Computed values

| crystal | symmetry | case | theory | result |
|---|---|---|---|---|
| silicon carbide | P63mc, hexagonal | As substituting for Si at the 30° Si-core basal Shockley partial, 4H polytype, Burgers vector 1/3⟨1-100⟩, line along ⟨11-20⟩, glide plane (0001), core structure: glide set, with its core atoms paired along the line, one defect per 12.3 Å of line | r2SCAN meta-GGA | distance from As to its nearest atom (in the bulk, charge +1) 1.92 Å; Löwdin charge of As (in the bulk, charge +1) 1.20 e |
| GaN | P63mc | As on N's site at the threading edge (a-type) dislocation, Burgers vector 1/3⟨11-20⟩, line along [0001], glide plane (1-100), core structure: 5/7 ring, one defect per 10.4 Å of line | r2SCAN meta-GGA | distance from As to its nearest atom (at the core, charge +2) 1.86 Å; Löwdin charge of As (at the core, charge +2) 0.31 e; distance of its best site from the core's centre (charge +2) 0.4 Å; excess Voronoi volume of its best site in the clean core (charge +2) -3.5 % |
| silicon | Fd-3m, cubic | arsenic replacing silicon at the Shockley partial of 90° character, Burgers vector 1/6⟨112⟩, line along ⟨110⟩, glide plane (111), core structure: glide set, with the double-period reconstruction, one defect per 15.4 Å of line | r2SCAN meta-GGA | distance from As to its nearest atom (at the core, charge +1) 2.36 Å; Löwdin charge of As (at the core, charge +1) 0.06 e; distance of its best site from the core's centre (charge +1) 4.2 Å; excess Voronoi volume of its best site in the clean core (charge +1) -5.9 % |